DFT results

Calculations on ScHf3 (space group P6_3/mmc, no. 194) with the Boltzmann equation for a metal (on r2SCAN's electron-phonon coupling, with PBEsol's spin-orbit correction) yield a mean free path of electrons at 300 K in r2SCAN, with any correction for spin-orbit coupling of 5.0 nm, a phonon-limited resistivity at 300 K in r2SCAN, with any correction for spin-orbit coupling of 47.55 μΩ cm, a resistivity at 300 K of a square wire 8 nm wide in r2SCAN, with any correction for spin-orbit coupling of 53.1 μΩ cm, a Drude lifetime of the electrons at 300 K in r2SCAN, with any correction for spin-orbit coupling of 11.0 fs, a ratio of the highest to the lowest resistivity by direction in r2SCAN, with any correction for spin-orbit coupling of 1.02 and a phonon-limited resistivity at 300 K along the best direction in r2SCAN, with any correction for spin-orbit coupling of 47.25 μΩ cm.
With r2SCAN+rVV10, we obtain for Ti8Al4CN3 (space group P-3m1) a width of the hyperbolic range of photon energy of 0.00 eV, a chroma C* of 5, a lightness L* of 74, a redness a* of -3, a yellowness b* of -4 and a least plasma energy over polarisations of 2.22 eV.
Calculations on Li3BiO4 (space group Pnma) with HSE06 yield a theoretical band gap of 2.95 eV.
Calculations on a (1 1 0) slab of WMoB (space group Fmmm, no. 69) with r²SCAN yield a surface energy of 3.42 J/m2.